[PET-OMat-S (machine-learned potential)] ordered GeSe0.5Te0.5 (Cm): softest optical mode frequency at q = 0 (negative if unstable) = 70.43 cm⁻¹